DFT results

r2SCAN+rVV10 predicts that Fe3PbTe2 (No. 194) (on the lattice of Fe3GeTe2) has a net magnetic moment of 1.16 μB per atom.
DFT-r2SCAN predicts that TiCr2VC2 (No. 194) (on the lattice of TiCr2AlC2) (remark: doubtful) has a net magnetic moment of 0.11 μB per atom.
DFT-PBEsol gives Fe3Co4Sn (No. 123) a net magnetic moment of 1.78 μB per atom.
rVV10 predicts that Ba2ScFeO6 (P4/mmm) (spins 120° spiral) has a net magnetic moment of 0.00 μB per atom.
DFT-HSE06 gives Ra2LaOsO6 (Fm-3m) (+3% biaxial strain in the (001) plane, other dimensions held) a net magnetic moment of 0.30 μB per atom.
DFT-r2SCAN gives Li4CrFe3O8 (P2/m) (-1.6% biaxial strain in the (001) plane) a net magnetic moment of 1.12 μB per atom.
AM05 gives Sc2VAlO6 (No. 146) a net magnetic moment of 0.20 μB per atom.
HLE17 gives LiLa2FeO6 (No. 148) (+1.5% uniaxial strain along [0001]) (remark: not the ground state) a net magnetic moment of 0.30 μB per atom.
DFT-r2SCAN predicts that FeCo4Cu3 (No. 47) (+2% biaxial strain in the (100) plane) has a net magnetic moment of 1.30 μB per atom.
DFT-r2SCAN gives Fe2Pd12ZnHg (I4/mmm) (spins alternating (101) planes) a net magnetic moment of 0.00 μB per atom.
LAK gives Ce2AsCl2I (P4mm) (+3% uniaxial strain along [001]) a net magnetic moment of 0.33 μB per atom.
DFT-PBEsol gives Cs2MnI6 (Fm-3m) a net magnetic moment of 0.34 μB per atom.
DFT-HSE06 gives CaTiH5 (No. 74) a net magnetic moment of 0.14 μB per atom.
DFT-PBEsol gives MnGe3SSe3 (No. 8) (remark: not the ground state) a net magnetic moment of 0.62 μB per atom.
DFT-HSE06 gives RbFeI3 (No. 194) (spins 90° spiral) a net magnetic moment of 0.00 μB per atom.
DFT-PBEsol predicts that CrMnPt6 (P4/mmm) (+1% biaxial strain in the (110) plane) has a net magnetic moment of 0.84 μB per atom.